First-principles data

PET-OMat-S (machine-learned potential) run on V2MoSn in Ama2, -0.75% biaxial strain in the (010) plane finished: atomic volume = 15.6 Å³/atom
PET-OMat-S (machine-learned potential) run on NbCo4Ag5 in P4/mmm, tetragonal finished: enthalpy of formation = 0.42 eV atom⁻¹
N12 run on MgHg2ZnSe4 in Aem2 (remark: doubtful) finished: mh* (harmonic average over directions) = 0.169 m₀
TASK run on Pb2CdS2Se in Imm2, orthorhombic, under +2.25% shear between [001] and [100] finished: mh* (harmonic average over directions) = 0.305 m₀